First-principles data

Calculations on a surface Hf atom (bonded to 5 O, and to O of the adsorbate; 3.1 Å below the adsorbate-free surface's top heavy atom) beside reacted CO2 (turned into CHO3 (with OH from the slab, on Hf)) on amorphous HfO2 bearing 6.7 OH groups per square nanometer (at a coverage of 0.84/nm²) with HSE06 ΔSCF on r²SCAN+rVV10 geometries (remark: its lab check passed, but had no case like this; one small patch, and a learned potential made the glass; other products may be lower; less sure for a transition metal in a compound) yield a hafnium 4f7/2 core-electron binding energy shift (ΔCEBE) from the same level in the substrate of 0.53 eV.
Calculations on a Hf atom (in HfI3; bonded to 3 I, and to O of the surface) of reacted HfI4 (split into HfI3 (on O) and I (on Si)) on CH3-terminated amorphous SiO2 (4.1 Si-CH3 nm⁻²) (at a coverage of 0.69/nm²) with PBEsol ΔSCF on r²SCAN+rVV10 geometries (remark: not checked against measurements; one small patch, and a learned potential made the glass; other products may be lower; less sure for a transition metal in a compound) yield a Hf 4f7/2 BE shift from Hf with 4 bonded I neighbors in HfI4 vapor of -1.20 eV.